DFT results

Task: estimate the DFT-HSE06 result for Zr on Mo's site beside a vacancy of S in free-standing monolayer 2H-MoS2 (remark: not checked against measurements).
Answer: pairing energy (neutral defects, positive means attraction) 0.45 eV

Q: What does rev-vdW-DF2 give for Cr on W's site beside an adatom of H in free-standing monolayer 2H-WSe2 (remark: the same atoms are lower as another defect; its spin or shape changed in this method; not checked against measurements)?
A: The pairing energy (neutral defects, positive means attraction) is 0.64 eV.

Task: estimate the rev-vdW-DF2 result for a vacancy of S beside a vacancy of S in the same plane in free-standing monolayer 2H-WS2 (remark: not checked against measurements).
Answer: pairing energy (neutral defects, positive means attraction) 0.01 eV